{"compound": "Cu2OSe", "space_group": "I-42d, No. 122", "method": "HSE06", "remark": "without LO-TO splitting", "highest phonon wavenumber at q = 0 (without LO–TO splitting) [cm^-1]": 435}
{"compound": "VRh", "space_group": "Pm-3m", "system": "on the lattice of VCo", "method": "r²SCAN", "remark": "without LO-TO splitting", "highest phonon wavenumber at q = 0 (without LO–TO splitting) [cm^-1]": 260}
{"compound": "SnSi3", "space_group": "P3m1, No. 156", "method": "r²SCAN", "remark": "without LO-TO splitting", "highest phonon wavenumber at q = 0 (without LO–TO splitting) [cm^-1]": 466}
{"compound": "LaSeO3F", "space_group": "P-1", "system": "-3% uniaxial strain along [001]", "method": "r²SCAN", "remark": "without LO-TO splitting", "highest phonon wavenumber at q = 0 (without LO–TO splitting) [cm^-1]": 838}
{"compound": "Sr3Fe2PbO9", "space_group": "P-3m1, No. 164", "method": "r²SCAN", "remark": "without LO-TO splitting", "highest phonon wavenumber at q = 0 (without LO–TO splitting) [cm^-1]": 727}
{"compound": "Cd5ZnSSe5", "space_group": "R3, No. 146", "system": "+1% biaxial strain parallel to (0001), zero out-of-plane strain", "method": "r²SCAN", "remark": "without LO-TO splitting", "highest phonon wavenumber at q = 0 (without LO–TO splitting) [cm^-1]": 261}
{"compound": "Sn2SSe2Te", "space_group": "P3m1, No. 156", "method": "rVV10", "remark": "without LO-TO splitting", "highest phonon wavenumber at q = 0 (without LO–TO splitting) [cm^-1]": 264}
{"compound": "YNiCdSi2", "space_group": "I-4m2, No. 119", "system": "keeping the YNiZnSi2 lattice", "method": "HSE06", "remark": "without LO-TO splitting", "highest phonon wavenumber at q = 0 (without LO–TO splitting) [cm^-1]": 554}
{"compound": "Au3Cu", "space_group": "Pm-3m, No. 221", "system": "under uniaxial strain of -4.5% in the [111] direction", "method": "HSE06", "remark": "without LO-TO splitting", "highest phonon wavenumber at q = 0 (without LO–TO splitting) [cm^-1]": 168}
{"compound": "MoNi6Zn", "space_group": "P4/mmm, No. 123", "method": "MACE-MPA-0 (machine-learned potential)", "remark": "without LO-TO splitting", "highest phonon wavenumber at q = 0 (without LO–TO splitting) [cm^-1]": 245}
{"compound": "FrK2I2Br", "space_group": "Cm, No. 8", "method": "GGA-PBEsol", "remark": "without LO-TO splitting", "highest phonon wavenumber at q = 0 (without LO–TO splitting) [cm^-1]": 132}
{"compound": "Cd5ZnS4Te2", "space_group": "P3m1, No. 156", "method": "Stillinger-Weber (force field)", "remark": "without LO-TO splitting", "highest phonon wavenumber at q = 0 (without LO–TO splitting) [cm^-1]": 437}